{"compound": "(101)-oriented alpha-cristobalite SiO₂ with 4.9 Q3 Si-OH surface sites per nm²", "system": "band of the Hf-O stretch of OH bonded to Hf (mixed with the Hf-O stretch of O bonded to Hf and Si; the lower in wavenumber of 2 such; one mode per cell) at the reacting site after the step Hf-O-H* + SiH(NMe2)3 → Hf-O-SiH(NMe2)2* + HNMe2 (earlier: HfCl4 binds at O-H and loses Cl as HCl, then H2O replaces the grafted group's Cl with OH, releasing HCl (three times)), 1.6 nm² cell", "method": "DFT-PBEsol", "remark": "not checked against measurements; the product may have lower forms; less sure, as it couples to atoms that were held", "IR intensity per cell from the dynamic dipole normal to the surface [km/mol]": 28}